crystal & symmetry & theory & atomic volume [A^3/atom] \\
\hline
Al$_{2}$BrClO$_{2}$ & Amm2 & r²SCAN+rVV10 & 16.3 \\